r2SCAN+rVV10 run on H-capped silicon (100)-(2×1) surface, one H on each atom of the dimers, reaction Ru(acac)2(CO)2 → Ru(acac)(CO)2* + acac* (opening one of the surface's Si-Si bonds; Ru(acac)2(CO)2 = bis(acetylacetonato)dicarbonylruthenium), A = 2.36 nm² per cell (remark: this method missed its lab check on barriers; a higher saddle may lie on the way; a lower path may exist; the saddle may be that of another motion) finished: activation barrier (from the adsorbed state) = 1.63 eV, transition-state energy (relative to the separated reactants) = 1.05 eV, largest barrier from a minimum on the path itself = 1.73 eV
optB88-vdW//r2SCAN+rVV10 run on amorphous InGaZnO₄ film surface with an areal OH density of 6.9/nm², reaction Mo(PhEt)2 → Mo(PhEt)* + PhEt (Mo(PhEt)2 = bis(ethylbenzene)molybdenum), A = 1.16 nm² per cell (remark: r2SCAN+rVV10 missed its lab check on barriers; a lower path may exist; an electron probably moves on adsorption; crowded by its periodic images; one patch of a glass that a learned potential made; the slab has a lower form) finished: activation barrier (from the adsorbed state) = 1.41 eV
rev-vdW-DF2//r2SCAN+rVV10 run on amorphous WO3 with 4.1 OH per nm² (a model of tungsten's native oxide), carrying the product of MoO2(acac)2 → MoO2(acac)* + acac*, reaction MoO2(acac)* + H2 → (MoO2(acac)·H2)* (with its H-H bond parted), A = 1.46 nm² per cell (remark: not checked against measurements; a spin crossing wasn't calculated; one patch of a glass that a learned potential made; the path was followed in a higher electronic state; the precursor's own reaction is doubtful) finished: activation barrier (from the adsorbed state) = 1.59 eV, transition-state energy (relative to the separated reactants) = 1.51 eV
HSE06-D3(BJ)//r2SCAN+rVV10 run on OH-terminated 4H-SiC(0001) (one OH per surface Si atom), reaction O-H* + Ru(dmbd)(CO)3 → O-Ru(CO)3(dmbd·H)* (Ru(dmbd)(CO)3 = tricarbonyl(2,3-dimethylbutadiene)ruthenium), A = 0.98 nm² per cell (remark: r2SCAN+rVV10 missed its lab check on barriers; on the hexagonally stacked one of this polytype's two terraces) finished: activation barrier (from the adsorbed state) = 2.13 eV, transition-state energy (relative to the separated reactants) = 1.50 eV
r2SCAN+rVV10 run on amorphous HfO2 with 6.7 OH per nm², reaction C3H7O* + H2O → iPrOH + OH* at a full inhibitor layer of isopropanol (bound by iPrOH + OH* → C3H7O* + H2O; 5.0 per nm²), 1.19 nm² cell (remark: this method missed its lab check on layers' densities and losses; an unconfirmed saddle; one patch of a glass that a learned potential made; the top comes before the co-reactant splits) finished: activation barrier (from the adsorbed state) = 0.78 eV, transition-state energy (relative to the separated reactants) = -0.04 eV
r2SCAN+rVV10 run on bare TiN(100) slab, reaction MoO2(acac)2 → C10H13MoO6* + H* (by C-H scission, on the surface's metal atoms; MoO2(acac)2 = bis(acetylacetonato)dioxomolybdenum) at a full inhibitor layer of aniline (bound by aniline → C6H6N* + ½ H2; 4.5 per nm²), less one molecule per cell,, A = 1.78 nm² per cell (remark: not checked against measurements; from a constrained structure, not a true saddle; its electronic state is in doubt; other bonds change too) finished: activation barrier (from the adsorbed state) = 1.08 eV
optB88-vdW//r2SCAN+rVV10 run on hydroxylated monoclinic ZrO2(-111), with 4.5 bridging OH per nm², carrying the product of Ru(dmbd)(CO)3 → Ru(dmbd)(CO)2* + CO, reaction Ru(dmbd)(CO)2* + H2 → Ru(dmbd)(CO)2(H2) (which leaves the surface), 1.33 nm² cell (remark: not checked against measurements) finished: activation barrier (from the adsorbed state) = 0.73 eV, transition-state energy (relative to the separated reactants) = 0.53 eV, reaction energy (from the separated reactants to the adsorbed products) = 0.17 eV, reaction energy (from the separated reactants to the separated products) = 0.89 eV, desorption energy of the gaseous product = 0.72 eV
ωB97M-V//r2SCAN+rVV10 run on methylated a-SiO₂ representing SiOCH, with surface densities of 2.8 nm⁻² for Si-CH₃ and 1.4 nm⁻² for OH, reaction Si(NCO)4 → SiC4N4O4(CH3)* (in which the surface's Si-C bond parts, with what it took from the surface in brackets), A = 1.45 nm² per cell (remark: r2SCAN+rVV10 missed its lab check on barriers; one patch of a glass that a learned potential made; the slab may have a lower form) finished: activation barrier (from the adsorbed state) = 2.97 eV, transition-state energy (relative to the separated reactants) = 1.99 eV
r2SCAN+rVV10 run on Si0.5Ge0.5(100)-(2×1), with one H on each dimer atom, reaction Si-H* + GeCl4 → Si-Cl* + GeHCl3, 1.22 nm² cell (remark: this method missed its lab check on barriers; one random arrangement of the alloy) finished: activation barrier (from the adsorbed state) = 1.31 eV, transition-state energy (relative to the separated reactants) = 0.96 eV
optB88-vdW//r2SCAN+rVV10 run on cobalt (0001) with 100% of its fcc hollows filled by adsorbed H, reaction Ru(tmm)(CO)3 → C7H5O3Ru* + H* (by C-H scission; Ru(tmm)(CO)3 = tricarbonyl(trimethylenemethane)ruthenium), A = 0.84 nm² per cell (remark: r2SCAN+rVV10 missed its lab check on barriers) finished: activation barrier (from the adsorbed state) = 2.36 eV, transition-state energy (relative to the separated reactants) = 1.78 eV
optB88-vdW//r2SCAN+rVV10 run on tungsten (110) surface with an ordered (2×1) oxygen adlayer in three-fold hollows at half-monolayer coverage, reaction RuCp2 → Ru(C5H5)* + C5H5* (RuCp2 = bis(cyclopentadienyl)ruthenium), A = 1.13 nm² per cell (remark: r2SCAN+rVV10 missed its lab check on barriers; a lower path may exist; the saddle may be that of another motion) finished: activation barrier (from the adsorbed state) = 1.51 eV, transition-state energy (relative to the separated reactants) = 0.75 eV
rev-vdW-DF2//r2SCAN+rVV10 run on Ru(0001), with a quarter layer of O in hcp hollows (2×2), reaction Hf(NMe2)4 → Hf(NMe2)3* + NMe2* (Hf(NMe2)4 = tetrakis(dimethylamido)hafnium), 1.01 nm² cell (remark: r2SCAN+rVV10 missed its lab check on barriers; an approximate top, which may be no true saddle; crowded by its periodic images; the saddle may be that of another motion) finished: activation barrier (from the adsorbed state) = 0.23 eV
ωB97M-V//r2SCAN+rVV10 run on amorphous Si₃N₄ with surface densities of 4.3 NH₂ and 4.3 NH per nm², reaction C4H11O3Si* + H2O → Si(nBu)(OH)3 + OH* at a full inhibitor layer of butyltrihydroxysilane (bound by Si(nBu)(OH)3 + NH2* → SiC4H11O3* + NH3; 3.4 per nm²), A = 1.16 nm² per cell (remark: r2SCAN+rVV10 missed its lab check on layers' densities and losses; its edge-sharing tetrahedra may be unusually reactive; one patch of a glass that a learned potential made; the slab has a lower form) finished: activation barrier (from the adsorbed state) = 1.69 eV, transition-state energy (relative to the separated reactants) = 1.24 eV, reaction energy (from the separated reactants to the adsorbed products) = 0.04 eV, reaction energy (from the separated reactants to the separated products) = 1.34 eV, desorption energy of the gaseous product = 1.30 eV
rev-vdW-DF2//r2SCAN+rVV10 run on amorphous MoO3 with 4.1 OH per nm² (a model of molybdenum's native oxide), carrying the product of Ru(chd)(CO)3 → Ru(chd)(CO)2* + CO, reaction Ru(chd)(CO)2* + H2 → Ru(chd)(CO)(H2)* + CO, 1.46 nm² cell (remark: not checked against measurements; an approximate top, which may be no true saddle; one patch of a glass that a learned potential made; the precursor's own reaction is doubtful) finished: activation barrier (from the adsorbed state) = 1.47 eV, transition-state energy (relative to the separated reactants) = 1.42 eV
r2SCAN+rVV10 run on Cu(111) (clean surface), reaction C2H5S2* → C2H5S* + S* at a full inhibitor layer of 1,2-ethanedithiol (bound by ethanedithiol → C2H5S2* + ½ H2; 6.1 per nm²), A = 1.48 nm² per cell (remark: this method missed its lab check on layers' densities and losses; a surface atom is also pulled from its site) finished: activation barrier = 1.26 eV
r2SCAN+rVV10 run on amorphous Al2O3 with 7.2 OH per nm², reaction Ru(acac)3 → Ru(acac)2* + acac* (Ru(acac)3 = tris(acetylacetonato)ruthenium), 2.22 nm² cell (remark: this method missed its lab check on barriers; a lower, reacted state exists; one patch of a glass that a learned potential made; the slab has a lower form) finished: activation barrier (from the adsorbed state) = 1.89 eV
optB88-vdW//r2SCAN+rVV10 run on hydroxylated wurtzite ZnO(0001) (5.6 bridging OH/nm²), reaction C3H9OSi* + H* → C3H10OSi at a full inhibitor layer of (dimethylamino)trimethylsilane (bound by SiMe3(NMe2) + H* → SiC3H9* + C2H7N; 2.8 per nm²), A = 1.44 nm² per cell (remark: r2SCAN+rVV10 missed its lab check on layers' densities and losses; the polar slab has an unscreened field; the saddle may be that of another motion) finished: activation barrier = 1.40 eV
r2SCAN+rVV10 run on AlN(0001), with NH2 on three in four of the top Al atoms and NH3 on the rest, carrying the product of Mo(C6H6)2 → Mo(C6H6)* + C6H6, reaction Mo(C6H6)* + H2 → Mo(H2)* + C6H6 (with the co-reactant's H-H bond parted), A = 1.00 nm² per cell (remark: not checked against measurements; a lower path may exist; from a constrained structure, not a true saddle; its electronic state is in doubt; the polar slab has an unscreened field; the precursor's own reaction is doubtful) finished: activation barrier (from the adsorbed state) = 1.12 eV, transition-state energy (relative to the separated reactants) = 1.07 eV
ωB97M-V//r2SCAN+rVV10 run on amorphous Ta₂O₅ film surface with an areal OH density of 4.7/nm², reaction O-H* + MoCp2H2 → O-MoH(C5H5)2* + H2 (MoCp2H2 = bis(cyclopentadienyl)dihydridomolybdenum), A = 1.27 nm² per cell (remark: r2SCAN+rVV10 missed its lab check on barriers; a lower path may exist; a structure isn't fully relaxed; one patch of a glass that a learned potential made; the slab has a lower form) finished: activation barrier (from the adsorbed state) = 1.57 eV, transition-state energy (relative to the separated reactants) = 0.07 eV
rev-vdW-DF2//r2SCAN+rVV10 run on amorphous TiO₂ with 4.1 OH/nm², functionalized by O-H* + MoO₂Br₂ → O-MoO₂Br* + HBr, reaction MoO2Br* + H2 → MoHO2* + HBr, A = 1.46 nm² per cell (remark: not checked against measurements; one patch of a glass that a learned potential made; the precursor's own reaction is doubtful) finished: activation barrier (from the adsorbed state) = 1.22 eV, transition-state energy (relative to the separated reactants) = 1.14 eV, reaction energy (from the separated reactants to the adsorbed products) = 0.81 eV, reaction energy (from the separated reactants to the separated products) = 1.18 eV, desorption energy of the gaseous product = 0.37 eV
r2SCAN+rVV10 run on wurtzite CoO(0001) with 5.7 bridging OH per nm² (a model of cobalt's native oxide), carrying the product of RuCp2 → C10H9Ru* + H* (by C-H scission, and then H2O leaves to the gas, taking the surface's OH with it), reaction Ru(C5H5)(C5H4)* + H2 → RuH(C5H4)* + CpH, 1.40 nm² cell (remark: not checked against measurements; the precursor's own reaction is doubtful) finished: activation barrier (from the adsorbed state) = 1.94 eV, transition-state energy (relative to the separated reactants) = 1.82 eV, reaction energy (from the separated reactants to the adsorbed products) = 1.73 eV, reaction energy (from the separated reactants to the separated products) = 2.73 eV, desorption energy of the gaseous product = 1.01 eV
rev-vdW-DF2//r2SCAN+rVV10 run on clean distorted cubic-phase TaN(100), reaction MoO2Br2 → MoOBr2* + O*, A = 1.54 nm² per cell (remark: r2SCAN+rVV10 missed its lab check on barriers; a higher saddle may lie on the way; its electronic state is in doubt; other bonds change too; the ideal slab's distortion is peculiar to this cell; the saddle may be that of another motion) finished: activation barrier (from the adsorbed state) = 1.16 eV, transition-state energy (relative to the separated reactants) = -4.65 eV